[PBEsol] Sn2WMoSe8 (space group Imm2), -1.2% uniaxial strain along [001]: density of states within about 0.4 eV of the Fermi level = 0.266 states/eV per atom
[r²SCAN] Cr6O12W (space group R-3, rhombohedral): largest spin moment on one atom = 2.920 μB
[revTPSS] NbO5Ta (space group I4mm, tetragonal) (remark: doubtful: it includes the strain energy of another functional's geometry): formation energy = -2.53 eV per atom
[PBE] AuCuSn8 (space group C222, orthorhombic): volume = 25.9 Å³ per atom
[PBE+D3] ordered AuBr0.5I0.5 (space group Amm2, orthorhombic), -2% biaxial strain in the (010) plane (remark: doubtful: it includes the strain energy of another functional's geometry): energy relative to the unstrained cell = 9.374 meV/atom
[PET-OMat-S (machine-learned potential)] Cl6InLiRb2 (space group P4/mmm, tetragonal): formation energy = -1.73 eV per atom
[LAK] CaMg4Zr (space group P-6m2) (remark: doubtful: it includes the strain energy of another functional's geometry): formation energy = 0.05 eV per atom
[PBE] Cu6S5Se (space group P3m1, trigonal), at 1.5 GPa: density of states within about 0.4 eV of the Fermi level = 0.327 states/eV per atom
[PBEsol] Al9CdMnMo (space group P-6m2, hexagonal): calculated band gap = 0.00 eV
[rigid-ion Morse (force field)] GeSiO4 (space group P-421m), +1.2% biaxial strain in the (001) plane: volume = 9.0 Å³ per atom
[PBEsol] AuBiIn2 (space group F-43m, cubic), on the lattice of Li2AuBi (remark: doubtful): mean Fermi velocity = 8.075 10⁵ m/s
[PW91] CaCl2 (space group Fm-3m, cubic) (remark: without LO-TO splitting): highest zone-center phonon frequency = 187 cm⁻¹
[PBE] CoMo (space group P4/mmm, tetragonal): lowest optical phonon at the zone centre (negative if imaginary) = 172.1 cm⁻¹
[PBE] Mn4AuZn3 (space group P4/mmm), +1% uniaxial strain along [100], other dimensions held: calculated band gap = 0.00 eV
[PBE] CdGeH2O4 (space group Pm, monoclinic): hole mass (harmonic mean over directions) = 1.528 m_e
[SevenNet-0 (machine-learned potential)] ordered PbHf0.5Ti0.5O3 (space group Amm2, orthorhombic): volume = 13.9 Å³ per atom
[PET-OMAD-S (machine-learned potential)] Mo2NbW (space group Pm, monoclinic), -1.5% biaxial strain in the (001) plane: energy relative to the unstrained cell = 7.247 meV/atom, mean in-plane stress, positive in tension = -4.862 GPa
[PBE] Al2LaO6Sc (space group P4/mmm, tetragonal), at 20 GPa: mean electron effective mass = 0.73 electron masses
[PBE+D3(BJ)] β-ClCu: formation energy = -0.38 eV per atom [experiment: ClCu (nantokite, F-43m): formation enthalpy = -137.2 kJ/mol (298 K)]
[HSE06] CrI3, sheet: ionization potential = 6.46 eV
[rev-vdW-DF2] MoTe4V (space group P-6m2, hexagonal): density of states within about 0.2 eV of the Fermi level = 0.301 states/eV per atom, spin polarisation near the Fermi level = -24.98 %, largest spin moment on one atom = 0.858 μB
[GFN1-xTB (tight binding)] CoNiSi4 (space group R-3m, rhombohedral), +4.5% uniaxial strain along [0001]: volume = 14.4 Å³ per atom
[PBE] rock-salt CuO: bulk modulus = 178 GPa
[PBE] Au3Ba2O8Sb3 (space group R32, rhombohedral), at 5 GPa: density of states within about 0.4 eV of the Fermi level = 0.362 states/eV per atom